Simulation summary

The reaction O-[C5H13O2Si]* + MoCl5 → O-MoCl4* + [C5H13O2Si]Cl at a full inhibitor layer of trimethoxy(propyl)silane (bound by Si(nPr)(OMe)3 + H* → SiC5H13O2* + CH4O; 2.8 per nm²), less one molecule per cell, on OH-terminated amorphous SiO2 (4.1 OH nm⁻²) (in-plane cell area 1.45 nm²) was studied in r2SCAN+rVV10 (remark: one patch of a glass that a learned potential made; the slab has a lower form), where its d(Si–Cl) of the reacting pair at the TS equals 2.43 angstrom, its d(Mo–O) of the reacting pair at the TS equals 2.23 angstrom, its d(Si–O) of the reacting pair at the TS equals 2.01 angstrom and its d(Mo–Cl) of the reacting pair at the TS equals 2.39 angstrom.